First-principles data

transition-state theory on r2SCAN+rVV10 (no better than guessing on published processes) predicts that the initial uptake of Mo(C6H6)2 after the inhibitor bis(dimethylamino)dimethylsilane (100 Pa; a full layer wherever it stays) on pair of bare Mo(110) and, as its reference, amorphous SiO2 with 4.1 OH/nm² (gas-phase precursor at a pressure of 10 Pa) (remark: this method missed its lab check on sticking probabilities; first steps on ideal surfaces, not a film's selectivity; one patch of a glass that a learned potential made; the slab has a lower form; this approach missed its lab check on selectivity; uptake on Mo(110) may be too high; uptake on SiO2 is rough) has a log10 of the Mo(110)/SiO2 uptake rate ratio at 150 °C of 7.8, a log10 of the Mo(110)/SiO2 uptake rate ratio at 250 °C of 5.5 and a log10 of the Mo(110)/SiO2 uptake rate ratio at 350 °C of 4.1.